{"formula": "CdPd₅AlGa", "sg": "I4mm", "xc": "r²SCAN", "energy of formation [eV/atom]": -0.63}
{"formula": "KMn₄As₃", "sg": "P4/mmm", "xc": "PBEsol", "energy of formation [eV/atom]": -0.17}
{"formula": "TaPd", "sg": "R-3m", "xc": "r²SCAN", "energy of formation [eV/atom]": -0.11}
{"formula": "Mo₂Se₃Te", "sg": "P1̄", "case": "P1̄ ordered phase, 41% dissimilar pairs", "xc": "HSE06+D3(BJ)", "remark": "doubtful: it includes the strain energy of another functional's geometry", "energy of formation [eV/atom]": -0.53}
{"formula": "Pb₃BeS₂Se₂", "sg": "R3m", "xc": "mBEEF", "remark": "doubtful: it includes the strain energy of another functional's geometry", "energy of formation [eV/atom]": -0.37}
{"formula": "Co₃PtNi₄", "sg": "Cm", "xc": "PBEsol", "energy of formation [eV/atom]": 0.01}
{"formula": "Sc6MgZnN2", "sg": "R32", "xc": "AM05", "remark": "doubtful: it includes the strain energy of another functional's geometry", "energy of formation [eV/atom]": -1.01}
{"formula": "LiTiRhPb", "sg": "F4̄3m", "xc": "RPA@r²SCAN", "energy of formation [eV/atom]": -0.47}